DFT results

IrRhCo2 in I-4m2 | r2SCAN | atomic volume: 12.6 Å^3/atom
Rh₆CoCuGa₈ in #139 | r2SCAN | atomic volume: 13.3 Å^3/atom
PdPtAs₄ in #14 | PET-OMAD-S (machine-learned potential) | atomic volume: 17.9 Å^3/atom
YSc₂PtGa₃Ge₂ in #38 | SevenNet-0 (machine-learned potential) | atomic volume: 18.6 Å^3/atom